Calculated properties

When Nb6NiRu (No. 139) is calculated with r²SCAN, the EFG tensor eigenvalue V_zz for Ni is -3.58 ×10²¹ V/m², the η of the EFG at Ni is 0.00, the abs(C_Q) for Ni is 14.0 MHz, the highest Ni NQR frequency is 7.00 MHz, the EFG tensor eigenvalue V_zz for Ru is -12.2 ×10²¹ V/m² and the η of the EFG at Ru is 0.00.